{"compound": "YB12(111) (Fm-3m)/Al4C3(0001) (R-3m)", "method": "r2SCAN+rVV10", "interfacial dipole [eV]": 1.54}
{"compound": "B13C2(0001) (R-3m)/SiSe2(100) (Ibam)", "method": "r2SCAN+rVV10", "interfacial dipole [eV]": 0.40}
{"compound": "NbP(001) (I41md)/GaN(110) (F-43m)", "method": "r2SCAN+rVV10", "interfacial dipole [eV]": 0.00}
{"compound": "Ni(110) (Fm-3m)/Sc4C3(110) (I-43d)", "method": "r2SCAN+rVV10", "interfacial dipole [eV]": 1.37}
{"compound": "MgSiAs2(001) (I-42d)/AlInAs2(001) (P-4m2) [zincblende (100)], coincidence cell 2", "method": "r2SCAN+rVV10", "interfacial dipole [eV]": -0.28}
{"compound": "P63/mmc AgCoO2(0001) on R-3c InF3(01-12)", "method": "r2SCAN+rVV10", "interfacial dipole [eV]": -1.54}
{"compound": "W0.5Mo0.5Te2/BiOI bilayer", "method": "r2SCAN+rVV10", "remark": "unreliable, as it has next to no gap", "interfacial dipole [eV]": 0.027}
{"compound": "CoGe(001) (C2/m)/AlGaAs2(001) (P-4m2) [zincblende (100)]", "method": "r2SCAN+rVV10", "interfacial dipole [eV]": -0.19}
{"compound": "SnS/SnS2 bilayer", "method": "r2SCAN+rVV10", "remark": "unreliable, as it has next to no gap", "interfacial dipole [eV]": -0.284}
{"compound": "Mo5Si3(110) (I4/mcm)/SiO2(01-11) (P3221)", "method": "r2SCAN+rVV10", "interfacial dipole [eV]": -0.19}
{"compound": "Ni3S2(10-11) (R32)/KMgH3(100) (Pm-3m)", "method": "r2SCAN+rVV10", "interfacial dipole [eV]": 1.39}
{"compound": "TbMg(110) (Pm-3m)/BaCu2Se2(001) (Pnma)", "method": "r2SCAN+rVV10", "interfacial dipole [eV]": -0.55}
{"compound": "Bi2Te2S/PdS2 bilayer", "method": "r2SCAN+rVV10", "interfacial dipole [eV]": -0.039}
{"compound": "RuAl(110) (Pm-3m)/LaSb5O12(10-14) (R-3m)", "method": "r2SCAN+rVV10", "interfacial dipole [eV]": -0.91}
{"compound": "Ge4As2Te7(0001) (R-3m)/NdPO4(001) (P21/c)", "method": "r2SCAN+rVV10", "interfacial dipole [eV]": -0.34}
{"compound": "IrF3(10-11) (R-3c)/YN(100) (Fm-3m)", "method": "r2SCAN+rVV10", "interfacial dipole [eV]": 3.77}
{"compound": "Bi2Te2S/In2Se3-tet bilayer", "method": "r2SCAN+rVV10", "interfacial dipole [eV]": -0.03}
{"compound": "CuGaS2(101) (I-42d)/ZnGeP2(101) (I-42d), coincidence cell 2", "method": "r2SCAN+rVV10", "interfacial dipole [eV]": 0.17}
{"compound": "P63/mmc Ti2AlN(0001) on R-3m Ca2Pt3O8(0001)", "method": "r2SCAN+rVV10", "interfacial dipole [eV]": 1.97}
{"compound": "BiTeBr/BiI3 bilayer", "method": "r2SCAN+rVV10", "interfacial dipole [eV]": 0.017}
{"compound": "MgAu(100) (Pm-3m)/GeO2(10-11) (P3121)", "method": "r2SCAN+rVV10", "interfacial dipole [eV]": -0.84}
{"compound": "Fd-3m C(100) on Fm-3m NiO(100)", "method": "r2SCAN+rVV10", "interfacial dipole [eV]": 1.04}
{"compound": "P4mm BaTiO3(210) on I-42d AgGaTe2(110)", "method": "r2SCAN+rVV10", "interfacial dipole [eV]": -1.14}
{"compound": "ZnPS3/GaS bilayer", "method": "r2SCAN+rVV10", "interfacial dipole [eV]": -0.018}
{"compound": "TeO2(101) (P41212)/HgCdTe2(001) (P-4m2) [zincblende (100)]", "method": "r2SCAN+rVV10", "interfacial dipole [eV]": -0.01}
{"compound": "RuAl(110) (Pm-3m)/SiO2(01-11) (P3221)", "method": "r2SCAN+rVV10", "interfacial dipole [eV]": 0.04}
{"compound": "PbFI/Bi2Te3 bilayer", "method": "r2SCAN+rVV10", "interfacial dipole [eV]": -0.079}
{"compound": "F-43m BAs(111)B on P-31m InSiTe3(0001)", "method": "r2SCAN+rVV10", "interfacial dipole [eV]": 0.43}
{"compound": "TaAs(101) (I41md)/Y3Al5O12(110) (Ia-3d)", "method": "r2SCAN+rVV10", "interfacial dipole [eV]": 1.25}
{"compound": "NbO(110) (Pm-3m)/Cu2O(110) (Pn-3m)", "method": "r2SCAN+rVV10", "interfacial dipole [eV]": -1.10}
{"compound": "PbI2/BiClTe bilayer", "method": "r2SCAN+rVV10", "interfacial dipole [eV]": -0.045}
{"compound": "Cu2ZnGeTe4(001) (I-4)/InN(11-20) (P63mc)", "method": "r2SCAN+rVV10", "interfacial dipole [eV]": 0.12}